Simulation summary

Al3GaAs4 [P3m1] by HSE → calculated smallest direct gap 1.985 eV; vs experiment: Ga0.25Al0.75As (alloy, F-43m): smallest direct gap = 2.42 eV (300 K, Schottky barrier photoresponse)
InScO3 [#161] by GGA-PBEsol → calculated smallest direct gap 2.633 eV
Al6PAs5 [#6], biaxially strained by -3% in the (001) plane by r²SCAN → calculated smallest direct gap 1.474 eV
La2LuAlO6 [#12], uniaxial strain ∥ [001]: +1.6%, transverse dimensions constant by TPSS → calculated smallest direct gap 3.992 eV